DFT results

Compound  Space group  Case  Theory  Remark  Result
monoclinic ZrO2  P21/c  Cl on O's site next to Ta on Zr's site, charge -1, spin 1/2, on the O site with 3 Zr at a mean 2.09 Å, about C1 symmetry, nucleus: Cl with 1 Ta at 2.39 Å, 2 Zr at 2.45 to 2.60 Å and 3 O at 2.62 to 2.73 Å, part of the defect, 2.39 Å from the atom with the most spin  HSE06  this charge is never the stable one; the isotropic part lacks core polarization; in a test radical the isotropic part was over 25% off the all-electron value  a_iso(³⁵Cl) -0.31 MHz; axial part b of the chlorine-35 hyperfine interaction (where A∥ = a + 2b) -0.91 MHz
free-standing (101) slab of tetragonal (P42/nmc) ZrO₂ with 6 cation layers  -  indexed on a 3.6 × 3.6 × 5.2 Å cell, with 2 H2O taken up on each face, doped with 1 Ti for Zr per 45 Å² cell, dopants in the middle layers  r²SCAN on r²SCAN+rVV10 geometries  not checked against measurements  solution energy E_sol referenced to rutile-phase TiO₂ and monoclinic ZrO₂ 0.310 eV per Ti
non-crystalline Al₂O₃ layer over a non-crystalline SiO₂ underlayer  -  Si atom (bonded to 3 O at 1.62 to 1.63 Å and 1 Si at 2.44 Å; 1.2 Å from the defect's centre; 5.6 Å into the amorphous SiO2 from the interface) at an O vacancy (charge 0; 4.8 Å into the amorphous SiO2 from the interface) in a stack  HSE06  one small model of the interface  q_IAO(Si) in the ground state 1.44 e
bare AlN(10-10)  -  C atom (bonded to 3 C) of adsorbed Pt(MeCp)Me3 (with a ligand detached from its metal), coverage 1.08 per nm²  HSE06 ΔSCF on r²SCAN+rVV10 geometries  not checked against measurements; partly dissociated, with a bond stretched by over 18%  core-level C 1s binding-energy shift (relative to C bonded to 3 C and Pt in gaseous Pt(MeCp)Me3) -1.03 eV